Simulation summary

2H-AlN, substitutional cobalt on the aluminum site (CoAl), charge -1, spin 3/2, about C3v symmetry, nucleus: Al with 4 N at 1.86 to 1.90 Å, 3.07 Å from the atom with the most spin, mean of 3 alike
functional: DD-PBE0 on HSE06 geometries
e²qQ/h of ²⁷Al: -2.84 MHz
Voronoi spin population of the atom: 0.004 electrons

sapphire (Al₂O₃), substitutional platinum on the aluminum site (PtAl), charge -2, spin 1/2, about C1 symmetry, nucleus: Al with 6 O at 1.86 to 1.97 Å, 4.59 Å from the atom with the most spin
functional: PBEsol on HSE06 geometries
remark: this charge is never the stable one
e²qQ/h of ²⁷Al: 1.62 MHz
Voronoi spin population of the atom: 0.003 electrons